Computed values

Calculations on Nb$_{4}$C$_{2}$SnS (P$\bar{6}$m2) with HSE12+SOC yield a DOS within ~0.2 eV of E$_{F}$ of 0.277 states/eV per atom.

With DFT (PBEsol), we obtain for Zr$_{3}$Ni (P4/mmm) a directionally averaged resistivity–mean free path product of 11.95 10⁻¹⁶ Ω m², a (ρλ)_ab of 11.82 10⁻¹⁶ Ω m², a bulk resistivity × MFP, c direction of 12.22 10⁻¹⁶ Ω m², a ν (Hill average) of 0.328, a longitudinal wave velocity of the polycrystalline aggregate of 4.999 km s⁻¹ and a shear sound speed (polycrystalline) of 2.532 km s⁻¹.

Calculations on Hf$_{3}$Ti$_{3}$Fe$_{4}$Ni$_{2}$ (I4/mmm) with HSE06 hybrid DFT yield a V/N of 14.3 Å³ per atom.

With rMS-RPBEl, we obtain for Sc$_{2}$PdRh (P4/mmm) an E$_{f}$ of -0.96 eV per atom.

With r2SCAN+rVV10, we obtain for ordered CdSe$_{0.75}$Te$_{0.25}$ (R$\bar{3}$m) a DOS within ~0.2 eV of E$_{F}$ of 0.145 states/eV per atom.

With DD-r2SCANH, we obtain for Ba$_{2}$MgB$_{2}$O$_{6}$ (C2/m) (in the unit cell of Sr$_{2}$MgB$_{2}$O$_{6}$) a calculated direct gap E$_{g}$,dir of 8.801 eV.

Calculations on ZnCd$_{3}$SeTe$_{3}$ (R3m) with SevenNet-0 (machine-learned potential) yield an E$_{f}$ of -0.49 eV per atom.

Calculations on TaO (P4/nmm) with MS-PBEl yield a calculated energy gap of 0.00 eV.